At the scalar-relativistic MP2 level, an isolated neutral Sc–Pd atom pair (lowest-lying state found, central collision (b = 0), energy in the centre-of-mass frame) (remark: not checked against measurements) shows a distance of closest approach (at 3000 eV) of 0.4053 Å.

According to r2SCAN+rVV10, the reaction SiH2Cl2(g) → SiHCl2* + H* (dissociative adsorption) at two neighbouring rebonded atoms at a step's foot (bare Si and bare Si) on clean Si(001)-2×1 with rebonded SB steps (4.73 nm² cell) (remark: this method missed its lab check on barriers; a structure isn't fully relaxed; the steps were kept buckled, though a level form with spins is lower in some methods) has a reverse barrier of 2.14 eV.

At the LAK on r2SCAN geometries level, an O atom (of a hydroxyl; neighbours Ga at 1.88 Å (which has 4 O), In at 2.13 Å (5 O); H at 0.972 Å; 0.97 Å from the defect) at interstitial H (charge -1; as a hydroxyl; nearest metals Ga at 2.3 Å, In at 2.7 Å, Ga at 2.9 Å, In at 2.9 Å and Ga at 2.9 Å) in amorphous In-Ga-Zn oxide (In:Ga:Zn = 2:2:1) (remark: such values missed their lab check; a learned potential made the glass; metals trap two of the electrons, and in HSE06 such forms are almost never as stable as charge +1; the sign means little, as η is near 1) shows a quadrupole coupling C_Q of ¹⁷O of 6.53 MHz and a field-gradient asymmetry η of 0.94.

At the HSE06 on r2SCAN geometries level, an O atom (bonded to 1 In and 2 Ga; 3.90 Å from the defect) at an O vacancy (charge 0; the missing O was bonded to 2 In and 1 Ga; nearest metals In at 1.8 Å, In at 2.3 Å, Ga at 3.0 Å, Ga at 3.1 Å and Ga at 3.3 Å) in a-InGaO (In:Ga = 1:1) (remark: such values missed their lab check; a learned potential made the glass) shows a quadrupole coupling C_Q of ¹⁷O of -3.83 MHz.

At the a mean-field microkinetic model on rev-vdW-DF2 (worse than guessing on published processes) level, thermal ALD of TiAl on Al-terminated γ-TiAl(110) from Ti(CH3CH(CH3)O)4, then Al(CH3)3 (doses: 10 Pa for 2 s then 100 Pa for 10 s, with 5 s purges) (remark: this model missed its lab check; the model has no sink for the precursor's carbon, so any that stays limits growth; saturation is unsure, as dense layers rebuild the surface; no growth of TiAl, with solid TiC favoured; that may be false, as this functional puts deposition too far uphill) shows a net Al growth per cycle (100 °C) of 0.00 atoms/nm² and a net Ti growth per cycle (100 °C) of 0.00 atoms/nm².

According to r²SCAN, an O atom (bonded to 2 In, 1 Ga and 1 Zn at 1.84 to 2.40 Å) in a-InGaZnO4 (low density, 5.24 g/cc) (quenched structure 2, no defects) (remark: such values missed their lab check; a learned potential made the glass) has a quadrupole coupling C_Q of ¹⁷O of -3.23 MHz and a field-gradient asymmetry η of 0.87.

At the transition-state theory on rev-vdW-DF2//r2SCAN+rVV10 (no better than guessing on published processes) level, the initial uptake of bis(tert-butylimido)bis(dimethylamido)molybdenum after the inhibitor ethanol (100 Pa; a layer with a one-molecule gap in each cell wherever it stays) on Mo(110) (clean) vs. a-SiO2 (4.1 OH nm⁻²) (at 10 Pa precursor) (remark: this method missed its lab check on sticking probabilities; first steps on ideal surfaces, not a film's selectivity; one patch of a glass that a learned potential made; the slab has a lower form; this approach missed its lab check on selectivity; uptake on Mo(110) is rough; uptake on SiO2 may be too high) shows a log10 of the uptake rate on Mo(110) over that on SiO2 (150 °C) of -33.0, a log10 of the uptake rate on Mo(110) over that on SiO2 (250 °C) of -28.9 and a log10 of the uptake rate on Mo(110) over that on SiO2 (350 °C) of -26.3.

According to r²SCAN, interstitial H in amorphous In-Ga-Zn oxide (In:Ga:Zn = 3:1:1) (charge +1, as a hydroxyl whose O is bonded to In at 2.20 Å, In at 2.22 Å, In at 2.40 Å, with the next O 1.63 Å from H) (remark: a learned potential made the glass; this method's wavenumbers just missed their lab check) has a harmonic O-H stretch wavenumber of 2961 cm-1, a O-H bond length of 1.003 Å and a Bader charge of H of 0.63 e.

According to PBEsol on HSE06 geometries, an interstitial H atom in zinc-blende Si0.5Ge0.5 (an ordered alloy, charge 0, spin 1/2, about C3v symmetry, nucleus: H with 1 Si at 1.58 Å, part of the defect, 4.33 Å from the atom with the most spin) (remark: this charge is never the stable one; probably depends on the cell's size; sensitive to the k-mesh) has a net spin on the atom (in its Voronoi cell) of 0.013 electrons.

At the RPBE ΔSCF on r2SCAN+rVV10 geometries level, an N atom (in C2H6N; bonded to 2 C, and to 2 Ru of the surface) of the adsorbed product of the step Ti(NMe2)4 → Ti(NMe2)3* + NMe2* on Ru(0001), with a quarter layer of O in hcp hollows (2×2) (coverage 0.99 per nm²) (remark: not checked against measurements; the product may have lower forms) shows a core-level N 1s binding-energy shift (relative to N bonded to 2 C and Ti in gaseous Ti(NMe2)4, after adding the adsorbate-free surface's work function) of 0.95 eV.

At the PBE0-D3(BJ)/SMD//B3LYP-D4 level, the aqueous oxidation of the Ge-Ge bond of GeH(GeH3)(OH)-GeH3 (a cluster model of germanium) by HO2⁻ (3 further explicit waters, etchant at 1 mol/L, one-step oxidation) (remark: this method missed its lab check) shows a Gibbs energy of the reactant complex relative to the separated reactants (25 °C) of 8.5 kJ/mol, a Gibbs energy of the transition state relative to the separated reactants (2 Ge-O bonds form, Ge-Ge breaks, O-O breaks and H transfer, 25 °C) of 72.9 kJ/mol and a Gibbs energy of the product complex relative to the separated reactants (25 °C) of -336.8 kJ/mol.

According to one-shot HSE06 on r2SCAN+rVV10 orbitals and geometries, a substrate-free HfO2 film 8 cation layers thick, cut parallel to the (-101) plane of the monoclinic P21/c crystal (peroxide-type oxygen adsorption on both sides, 3 O per side per 35 Å² cell) (remark: not checked against measurements; the k-mesh can miss a band edge) has an ionisation energy (mean of both faces) of 8.36 eV, an electron affinity (mean of both faces) of 3.38 eV and a computed band gap (counting any surface states) of 4.98 eV.